DFT results

At the MACE-MPA-0 (machine-learned potential) level, monoclinic aluminum orthoniobate shows a cell volume per atom of 12.3 A^3/atom.
According to GGA-PBEsol, orthorhombic barium titanium oxide (+3% biaxial strain parallel to (001), zero out-of-plane strain) has a minimum optical phonon frequency ω_min at the Γ point (imaginary modes negative) of -229.7 cm-1, a mean high-frequency relative permittivity of 5.845 and a n_∞ (orientational average) of 2.418. In the lab, unstrained BaTiO3 (P4mm) shows an electronic permittivity of 5.8 (square of refractive index). In the lab, unstrained BaTiO3 (orthorhombic, Amm2) shows a refractive index of 2.395 (at 589 nm, least principal value).
According to GGA-PBE, a sheet of ordered ReS₀.₅Se₁.₅ (remark: doubtful) has a vacuum work function of 4.12 eV.
At the PBE+U level, Gd₄PrCo₆Hg₁₁ [Cmmm] shows a lattice parameter along the a axis of 14.51 angstrom, a lattice constant b of 14.78 angstrom and a c lattice constant of 4.352 angstrom.
According to GGA-PBEsol, SrMgSe₂ [R-3m] ((0001) biaxial strain, ε = +1.5%) (remark: without LO-TO splitting) has a highest optical phonon frequency at Γ of 246 cm-1.
According to WC, Mg₂InVO₆ [Cc] (+3% biaxial strain parallel to (001), zero out-of-plane strain) has a theoretical energy gap of 2.01 eV.
According to SCAN, SnSi3 [R3m] (on the lattice of GeSi3) (remark: doubtful: the gap is so narrow that the bands may be crossed or inverted) has a theoretical minimum direct band gap of 0.840 eV.
According to GGA-PBEsol, GeSn2N4 [P21/m] (-1% uniaxial strain along [001]) has a theoretical minimum direct band gap of 0.567 eV.